{"compound": "Sc2HfGa6", "space_group": "P6/mmm", "method": "DFT-r2SCAN", "permittivity at 633 nm (ε1)": 4.5, "permittivity at 633 nm (ε2)": 20}
{"compound": "tetragonal TaTi2Ge", "space_group": "P4/mmm", "method": "DFT-r2SCAN", "permittivity at 633 nm (ε1)": 3.6, "permittivity at 633 nm (ε2)": 23}
{"compound": "orthorhombic AlZn3Y2", "space_group": "Fmmm", "method": "DFT-r2SCAN", "permittivity at 633 nm (ε1)": -5.7, "permittivity at 633 nm (ε2)": 11}
{"compound": "ScRh5Ga4", "space_group": "P4/mmm", "method": "DFT-r2SCAN", "permittivity at 633 nm (ε1)": 3.6, "permittivity at 633 nm (ε2)": 17}